First-principles data

Co impurity at the Sigma 11 (332) symmetric tilt boundary about [1-10] in fcc Cu, one segregated atom for every 1.20 nm² of boundary by DFT (r2SCAN) (remark: this method missed its lab check) → segregation energy from a substitutional site in bulk Cu (negative if bound) (most stable site) 0.00 eV